trigonal ordered Hg0.25Mg0.75Se0.75Te0.25 (space group P3m1, #156) / HSE06 hybrid DFT / computed smallest direct gap: 1.300 eV / hole mass (harmonic mean over directions): 0.290 m_e
tetragonal ordered CsLiTe0.75S0.25 (space group I4mm, #107) / PET-MAD-S 1.6 (machine-learned potential) / formation energy: -1.30 eV/atom
Al4NPAs2 (space group P-42m), +2% biaxial strain in the (001) plane / MS2 / energy relative to the unstrained cell: 6.889 meV/atom / mean in-plane stress, positive in tension: 2.855 GPa
monoclinic SrPb2O2I2 (space group C2/m, #12) / r2SCAN meta-GGA / hole mass (harmonic mean over directions): 1.960 m_e
orthorhombic Zr5Sn (space group Cmmm, #65) / r2SCAN meta-GGA / density: 6.997 g/cm³ / mean distance to the nearest neighbour: 3.094 Å / lattice constant a: 4.395 Å / lattice constant b: 14.25 Å / lattice constant c: 4.357 Å / mean distance from the Sn site to its 12 nearest neighbours: 3.190 Å
K2Li2SeTe (space group P4mm), -1.2% uniaxial strain along [110] / r²SCAN+D3(BJ) / lowest optical phonon at the zone centre (negative if imaginary): 81.38 cm⁻¹ / mean electronic relative permittivity: 3.962 / long-wavelength refractive index (mean over directions): 1.991
rhombohedral Al5N2P3 (space group R3m, #160) / PET-MAD-S 1.6+D3(BJ) (machine-learned potential) / shear modulus (Hill average): 60.36 GPa / Young's modulus (Hill average): 153.4 GPa / elastic constant C11: 180.8 GPa / elastic constant C12: 59.20 GPa / elastic constant C13: 68.58 GPa / elastic constant C33: 264.9 GPa
tetragonal Au2CuSbS4 (space group I-42m, #121), constrained to the Ag2CuSbS4 lattice / HSE06 hybrid DFT / computed band gap: 0.00 eV
orthorhombic ordered Ba0.5Sr0.5PtGe3 (space group Amm2, #38) / r2SCAN meta-GGA (remark: without LO-TO splitting) / highest zone-center phonon: 232 cm-1
cubic Ca6SnS8 (space group Fm-3m, #225) / DFT-LDA / formation energy: -1.97 eV/atom
trigonal ordered Sr0.5Ba0.5CuAs (space group P-3m1, #164) / DFT (PBEsol) / bulk modulus: 62 GPa
monoclinic Cu3NCl2I (space group Pm, #6) / AM05 / magnetic moment: 0.11 μB/atom
Li4OCl2 (space group I4/mmm) / DFT (PBEsol) / bulk modulus: 45 GPa
monoclinic Mg2ZnCd3Se2Te4 (space group C2, #5) / DFT-LDA / electron effective mass: 0.08 m_e
tetragonal ordered Mg0.25Cd0.25Zn0.5O (space group I-42m, #121) / r²SCAN+rVV10 (remark: doubtful: it includes the strain energy of another functional's geometry) / formation energy: -1.83 eV/atom
monoclinic AgCoS2 (space group C2/m, #12) / r2SCAN meta-GGA / mean distance from the Ag site to its 2 nearest neighbours: 2.385 Å
CuPt-type In0.5Ga0.5P, biaxially strained by +3% in the (10-10) plane / r²SCANh / computed band gap: 1.17 eV [experimental value: unstrained In0.5Ga0.5P (CuPt-ordered, R3m): band gap 1.8 eV (298 K, spontaneously ordered sample, approximate value)]
In2Al5As6Sb (space group R3m), -2.25% biaxial strain in the (0001) plane, other dimensions held / DFT (PBEsol) / lowest optical phonon at the zone centre (negative if imaginary): 22.28 cm⁻¹
monoclinic Sn3Pb3S2Se4 (space group C2, #5), ε_biax = +1% in the (010) plane, all other strains zero / HSE06 hybrid DFT / computed band gap: 0.42 eV
orthorhombic Ti2TaCu3 (space group Pmmm, #47) / DFT (PBEsol) / density: 9.268 g/cm³ / mean distance to the nearest neighbour: 2.687 Å / lattice constant a: 2.694 Å / lattice constant b: 3.822 Å / lattice constant c: 8.134 Å / mean distance from the Cu site to its 12 nearest neighbours: 2.702 Å
trigonal SrRuTeO6 (space group P312, #149), -2.4% [0001] uniaxial strain / r²SCAN+SOC / largest spin moment on one atom: 1.522 μB / largest orbital moment on one atom, in size: 0.031 μB
rhombohedral MgSc2ZrO6 (space group R3, #146) / r2SCAN meta-GGA (remark: without LO-TO splitting) / highest zone-center phonon: 665 cm-1
cubic VW (space group Fd-3m, #227), biaxially strained by +1.5% in the (111) plane / r2SCAN meta-GGA / volume: 14.8 Å³/atom
wurtzite germanium carbide (space group P63mc, #186) / PET-MAD-S 1.6 (machine-learned potential) / energy relative to the R3m structure: 17.22 meV/atom